Relaxed structures from a DFT study of TiCl adsorbed on Al-terminated Al3Ti(110) precovered with 5.7 Al(CH3) per nm²

They can include metastable forms and reference structures, such as a clean host or a free molecule. Learned potentials proposed many of the starting structures, and made any amorphous part.

A slab (Al74C8ClH24Ti19), relaxed in rev-vdW-DF2 with the first 48 atoms held:
126
Lattice="10.842 0 0 -2.7105 12.9145 0 0 0 25" pbc="T T F"
Al 1.355 2.152 6
Al 4.066 2.152 6
Al 6.776 2.152 6
Al 9.487 2.152 6
Al -1.355 6.457 6
Al 1.355 6.457 6
Al 4.066 6.457 6
Al 6.776 6.457 6
Al -1.355 10.762 6
Al 1.355 10.762 6
Al 4.066 10.762 6
Al 6.776 10.762 6
Al 0 0 7.355
Ti 2.711 0 7.355
Al 5.421 0 7.355
Ti 8.132 0 7.355
Ti 0 4.305 7.355
Al 2.71 4.305 7.355
Ti 5.421 4.305 7.355
Al 8.132 4.305 7.355
Al 0 8.61 7.355
Ti 2.711 8.61 7.355
Al 5.421 8.61 7.355
Ti 8.131 8.61 7.355
Al 1.355 2.152 8.71
Al 4.066 2.152 8.71
Al 6.776 2.152 8.71
Al 9.487 2.152 8.71
Al -1.355 6.457 8.71
Al 1.355 6.457 8.71
Al 4.066 6.457 8.71
Al 6.776 6.457 8.71
Al -1.355 10.762 8.71
Al 1.355 10.762 8.71
Al 4.066 10.762 8.71
Al 6.776 10.762 8.71
Ti 0 0 10.066
Al 2.711 0 10.066
Ti 5.421 0 10.066
Al 8.132 0 10.066
Al 0 4.305 10.066
Ti 2.71 4.305 10.066
Al 5.421 4.305 10.066
Ti 8.132 4.305 10.066
Ti 0 8.61 10.066
Al 2.711 8.61 10.066
Ti 5.421 8.61 10.066
Al 8.131 8.61 10.066
Al 4.068 2.142 11.413
Al 6.784 2.166 11.393
Al 6.776 6.436 11.406
Al 1.347 6.452 11.407
Al 4.059 6.455 11.402
Al 9.481 6.45 11.416
Al -1.356 10.778 11.411
Al 1.361 10.771 11.396
Al 4.059 10.762 11.362
Al 6.773 10.779 11.41
Al 1.347 2.119 11.458
Al 9.489 2.155 11.456
Al 2.709 4.262 12.664
Al -0.023 8.627 12.716
Ti 8.09 8.596 12.7
Ti 8.121 0.001 12.752
Ti 0.002 4.312 12.842
Al -2.702 12.906 12.838
Ti 0.02 12.882 12.768
Al 5.421 0.021 12.871
Ti 5.412 4.322 12.858
Ti 2.698 8.611 12.863
Al 5.422 8.612 12.9
Al 8.113 4.325 13.03
Al 6.745 2.131 14.037
Al 4.061 6.405 14.025
Al 1.383 10.818 14.037
Al 4.08 10.909 13.953
Al 4.068 2.082 14.063
Al 1.35 6.424 14.059
Al -1.34 6.639 14.089
Al -1.287 10.706 14.123
Al 6.764 10.729 14.088
Al 1.347 2.109 14.245
Al 9.454 2.056 14.21
Al 6.769 6.486 14.163
Al 2.833 4.26 15.269
Al -0.458 4.308 15.416
Al 3.553 8.702 15.377
Ti 8.148 8.778 15.419
Al 0.141 8.573 15.507
Al -0.346 12.898 15.534
Al 5.757 12.851 15.547
Al 8.124 11.387 16.254
Al -0.021 1.161 16.448
Cl 6.934 7.003 16.534
H 3.603 12.449 16.964
H 4.258 0.647 17.195
C 2.989 4.449 17.241
C 4.178 9.012 17.223
H 5.213 9.385 17.191
C 0.708 12.849 17.23
C 4.62 12.811 17.182
C -0.866 4.749 17.298
H -0.903 5.843 17.413
C 0.896 8.44 17.363
H 1.133 11.846 17.402
H 4.01 4.8 17.464
H 1.726 7.732 17.501
H 7.244 0.911 17.606
H 8.992 4.345 17.58
H 2.272 5.178 17.646
H 8.695 8.991 17.602
H 2.832 3.479 17.735
H 3.553 9.774 17.71
C 8.284 10.016 17.747
H 4.16 8.096 17.832
H 1.2 9.415 17.776
H -0.117 4.35 17.995
H 0.056 8.07 17.977
H 5.054 12.162 17.959
H 2.796 0.189 18.102
H 7.36 9.9 18.332
C 0.018 1.614 18.389
H -1.798 10.492 18.391
H 0.817 2.328 18.64
H 9.903 2.041 18.726
H 0.198 0.697 18.971

A slab (Al74C8ClH24Ti19, net moment 0.5 μB), relaxed in rev-vdW-DF2 with the first 48 atoms held:
126
Lattice="10.842 0 0 -2.7105 12.9145 0 0 0 25" pbc="T T F"
Al 1.355 2.152 6
Al 4.066 2.152 6
Al 6.776 2.152 6
Al 9.487 2.152 6
Al -1.355 6.457 6
Al 1.355 6.457 6
Al 4.066 6.457 6
Al 6.776 6.457 6
Al -1.355 10.762 6
Al 1.355 10.762 6
Al 4.066 10.762 6
Al 6.776 10.762 6
Al 0 0 7.355
Ti 2.711 0 7.355
Al 5.421 0 7.355
Ti 8.132 0 7.355
Ti 0 4.305 7.355
Al 2.71 4.305 7.355
Ti 5.421 4.305 7.355
Al 8.132 4.305 7.355
Al 0 8.61 7.355
Ti 2.711 8.61 7.355
Al 5.421 8.61 7.355
Ti 8.131 8.61 7.355
Al 1.355 2.152 8.71
Al 4.066 2.152 8.71
Al 6.776 2.152 8.71
Al 9.487 2.152 8.71
Al -1.355 6.457 8.71
Al 1.355 6.457 8.71
Al 4.066 6.457 8.71
Al 6.776 6.457 8.71
Al -1.355 10.762 8.71
Al 1.355 10.762 8.71
Al 4.066 10.762 8.71
Al 6.776 10.762 8.71
Ti 0 0 10.066
Al 2.711 0 10.066
Ti 5.421 0 10.066
Al 8.132 0 10.066
Al 0 4.305 10.066
Ti 2.71 4.305 10.066
Al 5.421 4.305 10.066
Ti 8.132 4.305 10.066
Ti 0 8.61 10.066
Al 2.711 8.61 10.066
Ti 5.421 8.61 10.066
Al 8.131 8.61 10.066
Al 4.068 2.137 11.414
Al 6.772 2.156 11.386
Al 9.48 2.16 11.429
Al 4.076 6.44 11.402
Al 6.795 6.437 11.418
Al -1.345 6.47 11.388
Al 1.361 6.47 11.437
Al -1.344 10.762 11.435
Al 1.374 10.764 11.413
Al 4.07 10.774 11.399
Al 6.789 10.782 11.446
Al 1.34 2.126 11.458
Ti 8.105 0.007 12.728
Al 2.709 4.279 12.678
Ti 2.799 8.602 12.685
Al 5.48 8.602 12.74
Al 10.833 0.008 12.843
Ti -0.005 4.325 12.811
Ti 5.404 4.295 12.835
Al 0.074 8.649 12.755
Ti 8.16 8.59 12.804
Ti 0.011 12.89 12.768
Al 2.709 12.857 12.933
Al 8.098 4.265 13.005
Al 6.716 2.105 14.02
Al 4.067 6.509 14.043
Al 9.472 6.499 13.999
Al 9.427 2.042 14.148
Al 4.054 2.07 14.055
Al 1.311 10.759 14.118
Al 4.058 10.76 14.053
Al 1.345 2.14 14.23
Al 1.319 6.5 14.165
Al 6.754 6.466 14.187
Al 6.678 10.689 14.18
Al -1.377 10.78 14.154
Al 2.844 4.317 15.263
Al -0.46 4.202 15.409
Ti 5.206 8.595 15.364
Al 2.495 8.653 15.38
Al 5.72 12.836 15.515
Al -0.175 8.609 15.595
Al -0.463 12.884 15.561
Al -0.101 1.268 16.407
Al 8.025 11.446 16.363
Cl 6.645 7.143 16.601
H 3.493 12.567 16.843
C 3.671 8.879 17.101
C 4.515 12.884 17.104
H 4.12 0.744 17.206
C 3.06 4.367 17.236
C 9.835 4.736 17.233
H 9.305 5.699 17.191
H 4.594 9.505 17.216
C 0.618 12.892 17.24
H 1.106 11.915 17.39
H 7.167 0.996 17.503
H 4.097 4.674 17.45
C -0.726 8.409 17.489
H 9.056 8.169 17.641
H 2.918 9.508 17.608
H 2.884 3.376 17.678
H 9.159 3.992 17.678
H 2.377 5.096 17.698
H 3.791 7.964 17.703
H -0.14 4.853 17.902
H -0.116 7.598 17.919
H 4.881 12.235 17.915
H -0.494 9.337 18.035
H 2.7 0.179 18.121
C 7.804 10.787 18.221
C -0.035 1.71 18.346
H 7.503 9.73 18.27
H 0.582 2.592 18.57
H 9.797 1.89 18.747
H 7.019 11.391 18.705
H -2.116 10.904 18.811
H 0.39 0.853 18.892

A slab (Al74C8ClH24Ti19), relaxed in rev-vdW-DF2 with the first 48 atoms held:
126
Lattice="10.842 0 0 -2.7105 12.9145 0 0 0 25" pbc="T T F"
Al 1.355 2.152 6
Al 4.066 2.152 6
Al 6.776 2.152 6
Al 9.487 2.152 6
Al -1.355 6.457 6
Al 1.355 6.457 6
Al 4.066 6.457 6
Al 6.776 6.457 6
Al -1.355 10.762 6
Al 1.355 10.762 6
Al 4.066 10.762 6
Al 6.776 10.762 6
Al 0 0 7.355
Ti 2.711 0 7.355
Al 5.421 0 7.355
Ti 8.132 0 7.355
Ti 0 4.305 7.355
Al 2.71 4.305 7.355
Ti 5.421 4.305 7.355
Al 8.132 4.305 7.355
Al 0 8.61 7.355
Ti 2.711 8.61 7.355
Al 5.421 8.61 7.355
Ti 8.131 8.61 7.355
Al 1.355 2.152 8.71
Al 4.066 2.152 8.71
Al 6.776 2.152 8.71
Al 9.487 2.152 8.71
Al -1.355 6.457 8.71
Al 1.355 6.457 8.71
Al 4.066 6.457 8.71
Al 6.776 6.457 8.71
Al -1.355 10.762 8.71
Al 1.355 10.762 8.71
Al 4.066 10.762 8.71
Al 6.776 10.762 8.71
Ti 0 0 10.066
Al 2.711 0 10.066
Ti 5.421 0 10.066
Al 8.132 0 10.066
Al 0 4.305 10.066
Ti 2.71 4.305 10.066
Al 5.421 4.305 10.066
Ti 8.132 4.305 10.066
Ti 0 8.61 10.066
Al 2.711 8.61 10.066
Ti 5.421 8.61 10.066
Al 8.131 8.61 10.066
Al 1.369 2.145 11.448
Al 4.086 2.151 11.438
Al 6.793 2.156 11.409
Al 9.495 2.159 11.427
Al 1.354 6.448 11.394
Al -1.348 6.468 11.388
Al -1.345 10.769 11.411
Al 1.365 10.773 11.388
Al 4.065 6.435 11.463
Al 6.781 6.456 11.457
Al 4.067 10.777 11.457
Al 6.782 10.766 11.466
Ti 2.777 0.006 12.727
Al 2.74 4.315 12.733
Al 8.149 4.37 12.681
Al 5.415 8.59 12.745
Al -2.659 12.872 12.709
Ti 5.456 4.293 12.751
Ti 2.681 8.581 12.794
Ti 8.149 8.62 12.788
Ti 8.171 0.026 12.86
Ti 0.015 4.305 12.873
Al -0.008 8.693 12.89
Al 2.75 12.892 12.942
Al -1.355 6.508 14.017
Al 1.321 6.464 14.023
Al 1.338 10.809 14.02
Al 9.491 2.14 14.093
Al 3.993 2.188 14.126
Al 6.782 2.289 14.052
Al -1.423 10.864 14.097
Al 1.284 2.009 14.188
Al 6.736 6.482 14.218
Al 4.051 10.6 14.181
Al 6.703 10.685 14.217
Al 4.032 6.45 14.265
Al 8.426 4.342 15.305
Al 2.301 4.31 15.444
Al 4.745 12.896 15.399
Al 5.18 4.336 15.515
Al 2.562 8.591 15.476
Ti 5.399 8.579 15.464
Al 8.224 8.683 15.471
Al 7.884 12.847 15.539
Al -0.114 12.884 15.468
C 6.77 0.316 17.218
H 5.729 0.667 17.162
H 0.621 3.627 17.281
C 1.6 4.129 17.297
C 8.733 4.584 17.253
H 0.819 7.919 17.272
C 1.799 8.416 17.29
C 8.959 8.831 17.3
H -0.881 9.281 17.303
H 9.725 5.045 17.373
C 0.407 12.66 17.368
C 10.071 0.007 17.47
C 5.391 4.178 17.482
H 1.378 12.153 17.464
H 7.362 1.097 17.718
H 7.98 5.26 17.683
Cl 5.395 8.566 17.688
H 9.692 0.996 17.77
H 6.197 3.485 17.759
H 8.717 3.633 17.806
H 1.491 5.109 17.788
H 9.016 7.846 17.791
H 1.683 9.398 17.776
H 6.642 12.15 17.782
H 4.091 12.322 17.839
H 3.179 0.711 17.895
H 2.284 3.514 17.902
H 4.456 3.813 17.93
H 5.609 5.167 17.915
H 2.489 7.816 17.901
H 8.286 9.465 17.895
H -0.345 12.041 17.88
H -2.542 12.746 18.021

A slab (Al74C8ClH24Ti19), relaxed in rev-vdW-DF2 with the first 48 atoms held:
126
Lattice="10.842 0 0 -2.7105 12.9145 0 0 0 25" pbc="T T F"
Al 1.355 2.152 6
Al 4.066 2.152 6
Al 6.776 2.152 6
Al 9.487 2.152 6
Al -1.355 6.457 6
Al 1.355 6.457 6
Al 4.066 6.457 6
Al 6.776 6.457 6
Al -1.355 10.762 6
Al 1.355 10.762 6
Al 4.066 10.762 6
Al 6.776 10.762 6
Al 0 0 7.355
Ti 2.711 0 7.355
Al 5.421 0 7.355
Ti 8.132 0 7.355
Ti 0 4.305 7.355
Al 2.71 4.305 7.355
Ti 5.421 4.305 7.355
Al 8.132 4.305 7.355
Al 0 8.61 7.355
Ti 2.711 8.61 7.355
Al 5.421 8.61 7.355
Ti 8.131 8.61 7.355
Al 1.355 2.152 8.71
Al 4.066 2.152 8.71
Al 6.776 2.152 8.71
Al 9.487 2.152 8.71
Al -1.355 6.457 8.71
Al 1.355 6.457 8.71
Al 4.066 6.457 8.71
Al 6.776 6.457 8.71
Al -1.355 10.762 8.71
Al 1.355 10.762 8.71
Al 4.066 10.762 8.71
Al 6.776 10.762 8.71
Ti 0 0 10.066
Al 2.711 0 10.066
Ti 5.421 0 10.066
Al 8.132 0 10.066
Al 0 4.305 10.066
Ti 2.71 4.305 10.066
Al 5.421 4.305 10.066
Ti 8.132 4.305 10.066
Ti 0 8.61 10.066
Al 2.711 8.61 10.066
Ti 5.421 8.61 10.066
Al 8.131 8.61 10.066
Al 1.35 2.146 11.416
Al 4.057 2.147 11.408
Al 9.487 2.131 11.406
Al 6.769 2.15 11.402
Al -1.358 6.474 11.409
Al 1.354 6.474 11.411
Al 4.072 6.467 11.396
Al 6.77 6.457 11.362
Al 4.068 10.751 11.413
Al 6.784 10.776 11.394
Al 1.347 10.729 11.458
Al -1.353 10.765 11.456
Ti -0.042 4.291 12.7
Al 2.688 4.322 12.716
Al 2.71 12.872 12.664
Ti 2.713 0.007 12.843
Al 0.008 8.601 12.837
Ti 2.73 8.577 12.768
Ti 8.121 8.611 12.752
Ti 8.122 0.017 12.858
Ti 5.409 4.307 12.862
Al 8.133 4.307 12.902
Al 5.42 8.631 12.871
Al 10.824 0.02 13.03
Al 6.77 2.1 14.026
Al 4.093 6.513 14.037
Al 6.79 6.603 13.953
Al 6.745 10.74 14.037
Al 4.059 2.121 14.061
Al 1.37 2.336 14.09
Al 1.423 6.401 14.124
Al 9.475 6.425 14.086
Al 4.068 10.693 14.062
Al 9.478 2.181 14.163
Al -1.388 10.665 14.21
Al 1.347 10.717 14.244
Al 2.823 12.871 15.269
Al 2.246 0.005 15.415
Al 6.251 4.397 15.378
Ti 0.013 4.474 15.419
Al 2.847 4.269 15.51
Al 8.466 8.546 15.546
Al 2.364 8.592 15.536
Al -0.008 7.083 16.253
Al -0.022 9.771 16.449
Cl 9.637 2.7 16.534
H 6.309 8.159 16.961
C 5.697 0.139 17.241
C 6.881 4.711 17.221
H 7.914 5.086 17.185
C 3.42 8.549 17.23
C 7.33 8.507 17.181
H 4.248 9.276 17.198
C 1.835 0.445 17.296
H 1.807 1.539 17.415
C 3.602 4.134 17.367
H 3.862 7.552 17.396
H 6.71 0.513 17.461
H 4.43 3.424 17.505
H 0.845 0.049 17.573
H 0.561 4.688 17.603
H 7.256 9.519 17.613
H 4.965 0.848 17.654
H 6.255 5.472 17.71
C 0.147 5.712 17.746
H 2.855 12.077 17.731
H 6.867 3.796 17.833
H 3.907 5.108 17.781
H 2.576 0.036 17.996
H 2.76 3.765 17.979
H 7.757 7.847 17.952
H 2.795 8.789 18.105
H -0.778 5.594 18.329
H 0.905 6.189 18.393
C 0.02 10.226 18.389
H 0.816 10.944 18.638
H -0.938 10.647 18.729
H 0.207 9.309 18.971

A slab (Al74C8H24Ti18), relaxed in rev-vdW-DF2 with the first 48 atoms held:
124
Lattice="10.842 0 0 -2.7105 12.9145 0 0 0 25" pbc="T T F"
Al 1.355 2.152 6
Al 4.066 2.152 6
Al 6.776 2.152 6
Al 9.487 2.152 6
Al -1.355 6.457 6
Al 1.355 6.457 6
Al 4.066 6.457 6
Al 6.776 6.457 6
Al -1.355 10.762 6
Al 1.355 10.762 6
Al 4.066 10.762 6
Al 6.776 10.762 6
Al 0 0 7.355
Ti 2.711 0 7.355
Al 5.421 0 7.355
Ti 8.132 0 7.355
Ti 0 4.305 7.355
Al 2.71 4.305 7.355
Ti 5.421 4.305 7.355
Al 8.132 4.305 7.355
Al 0 8.61 7.355
Ti 2.711 8.61 7.355
Al 5.421 8.61 7.355
Ti 8.131 8.61 7.355
Al 1.355 2.152 8.71
Al 4.066 2.152 8.71
Al 6.776 2.152 8.71
Al 9.487 2.152 8.71
Al -1.355 6.457 8.71
Al 1.355 6.457 8.71
Al 4.066 6.457 8.71
Al 6.776 6.457 8.71
Al -1.355 10.762 8.71
Al 1.355 10.762 8.71
Al 4.066 10.762 8.71
Al 6.776 10.762 8.71
Ti 0 0 10.066
Al 2.711 0 10.066
Ti 5.421 0 10.066
Al 8.132 0 10.066
Al 0 4.305 10.066
Ti 2.71 4.305 10.066
Al 5.421 4.305 10.066
Ti 8.132 4.305 10.066
Ti 0 8.61 10.066
Al 2.711 8.61 10.066
Ti 5.421 8.61 10.066
Al 8.131 8.61 10.066
Al 4.07 2.143 11.408
Al 6.782 2.161 11.382
Al 9.485 2.153 11.439
Al 6.785 6.447 11.424
Al 1.348 6.464 11.417
Al 4.066 6.452 11.409
Al 9.481 6.453 11.407
Al -1.359 10.779 11.431
Al 1.359 10.761 11.392
Al 4.064 10.761 11.399
Al 6.782 10.782 11.434
Al 1.344 2.125 11.45
Ti 8.113 0.003 12.742
Al 2.708 4.252 12.666
Al -0.017 8.639 12.679
Al 5.429 8.616 12.676
Ti 0.025 12.903 12.74
Al 0.009 0.026 12.846
Ti 0.002 4.309 12.812
Al 5.432 0.016 12.867
Ti 5.405 4.303 12.85
Ti 2.711 8.61 12.917
Ti 8.121 8.59 12.856
Al 8.113 4.25 12.979
Al 6.747 2.109 14.023
Al -1.342 6.493 14.047
Al 4.061 10.848 14.034
Al 1.377 10.854 14.025
Al 4.079 2.046 14.055
Al 1.39 6.395 14.062
Al 6.776 6.438 14.094
Al 4.092 6.453 14.053
Al -1.319 10.764 14.133
Al 6.745 10.769 14.128
Al 9.444 2.045 14.186
Al 1.386 2.117 14.244
Al 0.337 8.617 15.233
Al 5.256 8.67 15.237
Al 3.006 4.213 15.255
Al -0.323 4.174 15.429
Al -0.414 12.849 15.551
Al 5.812 12.827 15.57
Al 8.125 11.43 16.33
Al -0.017 1.246 16.437
H 6.525 0.664 17.069
H 1.567 12.146 17.109
C 3.047 4.519 17.216
C 5.108 8.469 17.203
C 0.359 8.622 17.215
C 4.614 12.827 17.166
C 0.76 12.895 17.167
H 3.947 0.969 17.275
C -0.765 4.775 17.263
H -0.805 5.875 17.296
H 4.128 11.846 17.299
H 4.157 7.964 17.436
H 4.076 4.805 17.489
H 2.369 5.326 17.529
H 9.089 4.385 17.555
H 1.136 7.927 17.57
H 5.933 7.862 17.605
H -0.609 8.312 17.634
H 0.592 9.631 17.588
H 5.12 9.451 17.697
H 2.781 3.598 17.756
H 8.025 9.39 17.934
H -0.034 4.435 18.009
H 7.891 0.134 18.084
C 8.105 10.479 18.069
H 0.181 12.701 18.084
C 0.022 1.638 18.389
H -1.818 10.684 18.639
H 9.932 2.113 18.731
H 0.861 2.294 18.666
H 7.246 10.806 18.677
H 0.142 0.693 18.942
